Computed values

| compound | system | method | remark | result |
|---|---|---|---|---|
| N replacing O near the amorphous SiO2/amorphous InGaZnO4 interface (structural model 2) | a-SiO2 side of interface 1, d = 1.8 Å | TASK | one site in one model; one charge is only metastable; includes a wider rearrangement of the stack; the same calculation in HSE06 missed its lab check | (+3/+2) charge transition level above the a-InGaZnO4 VBM -1.18 eV |
| an O vacancy near the interface of amorphous Al2O3 on amorphous InGaZnO4 | 1.2 Å into the amorphous Al2O3 from interface 1 | HSE06 hybrid DFT | one site in one model; a metastable level; includes a wider rearrangement of the stack; this method missed its lab check | (+1/0) charge transition level above the a-InGaZnO4 VBM 2.37 eV |
| O_i point defect near the interface of a-HfO2 on a-InGaZnO4 | d = 3.9 Å from interface 1 into a-HfO2, first shell: 3 Hf / 1 O (charge +2), 3 Hf (charge -2) | HSE06 hybrid DFT | one site in one model; a metastable level; the glass itself may hold the carrier; includes a wider rearrangement of the stack; the defect moves or rebonds away from this site; not converged with the cell's size; its depth differs with its charge; this method missed its lab check | (0/-2) charge transition level above the a-InGaZnO4 VBM 1.84 eV; (-1/-2) charge transition level above the a-InGaZnO4 VBM 0.96 eV; (-1/-2) charge transition level below the CBM of amorphous InGaZnO4 1.66 eV; (-1/-2) charge transition level above the a-HfO2 VBM 0.59 eV; (-1/-2) charge transition level below the CBM of amorphous HfO2 4.96 eV |